Computed values

* Pd-Au compound Pd₂Au (space group I4/mmm): DFT (r2SCAN) principal EFG component Vzz at the Au site 0.86 ×10²¹ V/m², ηQ(Au) 0.00
* monoclinic HfO₂, defect pair of an O self-interstitial and Nb substituting for Hf: hybrid DFT (HSE06) (remark: the host may rearrange around Nb_Hf–O_i(-3)) binding energy of the complex (> 0 is attractive) for (Nb_Hf–Oᵢ)³⁻ formed from Nb_Hf⁻ + Oᵢ²⁻ -0.07 eV